AlN (P63mc), ordered alloy with Fe on 1 of 8 Al sites, wurtzite structure, neutral Al7FeN8 cell of symmetry P3m1, in tension along [0001], other stresses relaxed by DFT (r2SCAN) -> Al-N bond length (most elongated bond of this type) under a tensile strain of 0% 1.906 Å, Al-N bond length (most elongated bond of this type) under a tensile strain of 1% 1.915 Å, Al-N bond length (most elongated bond of this type) under a tensile strain of 2.5% 1.931 Å, Al-N bond length (most elongated bond of this type) under a tensile strain of 5% 1.964 Å, Al-N bond length (most elongated bond of this type) under a tensile strain of 7.5% 2.005 Å, Al-N bond length (most elongated bond of this type) under a tensile strain of 10% 2.055 Å